Calculated properties

crystal, space group, case, method, remark, result
Na5As2H, P4mm, "gap: own, wavelength: 589, thickness: 500", "PBEsol with independent particles and PBEsol's gap, where absorption reaches 1 per μm", -, photon energy at which the absorption coefficient reaches 1 μm⁻¹ 0.38 eV
tetragonal SnF2, -, -, "an independent-particle absorption spectrum (r²SCAN+rVV10, shifted to HSE06's gap)", "by direct transitions alone, 0.70 eV above the indirect gap", photon energy at which the absorption coefficient reaches 1 μm⁻¹ 4.87 eV
NaInSe2, R-3m, -, "r²SCAN+rVV10 with independent particles and HSE06's gap, where absorption reaches 1 per μm", "by direct transitions alone, 0.61 eV above the indirect gap", photon energy at which the absorption coefficient reaches 1 μm⁻¹ 2.45 eV
PbZrS3, Pnma, "gap: HSE06, wavelength: 589, thickness: 500", "r²SCAN with independent particles and HSE06's gap, where absorption reaches 1 per μm", "by direct transitions alone, 0.40 eV above the indirect gap", photon energy at which the absorption coefficient reaches 1 μm⁻¹ 1.89 eV
CaTa2O6, P-31m, "gap: HSE06, wavelength: 589, thickness: 500", "r²SCAN with independent particles and HSE06's gap, where absorption reaches 1 per μm", "by direct transitions alone, 0.05 eV above the indirect gap", photon energy at which the absorption coefficient reaches 1 μm⁻¹ 5.91 eV
GeAsTe3, R-3, -, "r²SCAN+rVV10 with independent particles and r²SCAN+rVV10's gap, where absorption reaches 1 per μm", "by direct transitions alone, 0.39 eV above the indirect gap", photon energy at which the absorption coefficient reaches 1 μm⁻¹ 0.82 eV
Sr3Al2O5Te, P213, -, "r²SCAN with independent particles and HSE06's gap, where absorption reaches 1 per μm", -, photon energy at which the absorption coefficient reaches 1 μm⁻¹ 3.49 eV
double perovskite Ba2CaMoO6, -, -, "r²SCAN+rVV10 with independent particles and HSE06's gap, where absorption reaches 1 per μm", 0.41 eV above the gap, photon energy at which the absorption coefficient reaches 1 μm⁻¹ 3.89 eV
K2S2O7, C2, -, "an independent-particle absorption spectrum (r²SCAN, shifted to HSE06's gap)", "by direct transitions alone, 1.24 eV above the indirect gap", photon energy at which the absorption coefficient reaches 1 μm⁻¹ 8.40 eV
β-InCl, Cmcm, "gap: HSE06, wavelength: 589, thickness: 500", "r²SCAN+rVV10 with independent particles and HSE06's gap, where absorption reaches 1 per μm", "by direct transitions alone, 0.09 eV above the indirect gap", photon energy at which the absorption coefficient reaches 1 μm⁻¹ 2.41 eV
Ba6P2NCl3, C2/m, -, "an independent-particle absorption spectrum (r²SCAN, shifted to HSE06's gap)", -, photon energy at which the absorption coefficient reaches 1 μm⁻¹ 1.86 eV; ion-clamped dielectric constant within the independent-particle approximation (IPA) 5.08; spread of the absorption onset energy E_onset between polarisations 0.30 eV; calculated absorption onset relative to the band gap 0.07 eV
Ge4Te3I2, P-3m1, -, "r²SCAN+D4 with independent particles and r²SCAN+D4's gap, where absorption reaches 1 per μm", -, photon energy at which the absorption coefficient reaches 1 μm⁻¹ 0.60 eV
CdSiSe2S, C2221, -, "r²SCAN with independent particles and HSE06's gap, where absorption reaches 1 per μm", "by direct transitions alone, 0.17 eV above the indirect gap", photon energy at which the absorption coefficient reaches 1 μm⁻¹ 3.36 eV
TiMoB2O8, I-4m2, "gap: HSE06, wavelength: 589, thickness: 500", "r²SCAN with independent particles and HSE06's gap, where absorption reaches 1 per μm", "by direct transitions alone, 0.14 eV above the indirect gap", photon energy at which the absorption coefficient reaches 1 μm⁻¹ 3.02 eV
K2SiP2, Ibam, -, "r²SCAN+rVV10 with independent particles and HSE06's gap, where absorption reaches 1 per μm", "by direct transitions alone, 0.60 eV above the indirect gap", photon energy at which the absorption coefficient reaches 1 μm⁻¹ 2.58 eV
HfGeTe4, Cmc21, -, "r²SCAN+rVV10 with independent particles and G0W0's gap, where absorption reaches 1 per μm", "by direct transitions alone, 0.36 eV above the indirect gap", photon energy at which the absorption coefficient reaches 1 μm⁻¹ 1.21 eV